compound & functional & closest atomic contact across the interface [Å] & interface dipole potential step ΔV [eV] \\
\hline
platinum diselenide (0001) (P$\bar{3}$m1) on Ca$_{3}$AsN(110) (Pnma) & r2SCAN+rVV10 & 2.46 & 2.52 \\
Ti$_{4}$O$_{5}$(101) (I4/m) on boron subphosphide (10$\bar{1}$1) (R$\bar{3}$m) & r2SCAN+rVV10 & 2.21 & -2.48 \\
Fm-3m Ag(110) on P-4m2 AlGaAs2(112) [zincblende (110)], fit 2 & r2SCAN+rVV10 & 2.55 & -0.467 \\
PdHg(101) (P4/mmm) on ruthenium diantimonide (010) (Pnnm) & r2SCAN+rVV10 & 2.71 & 0.0368 \\
titanium aluminide (001) (P4/mmm) on germanium monosulfide (100) (Pnma) & r2SCAN+rVV10 & 2.32 & 0.196 \\
indium(101) (I4/mmm) on La$_{4}$Ti$_{3}$O$_{12}$(0001) (R$\bar{3}$) & r2SCAN+rVV10 & 2.68 & 1.75 \\
Fm-3m TiN(100) on Pmn21 Cu2HgSiS4(010) & r2SCAN+rVV10 & 2.64 & -1.98 \\
P63/mmc Be(0001) on R-3m Bi2Te3(0001) & r2SCAN+rVV10 & 2.98 & 0.654 \\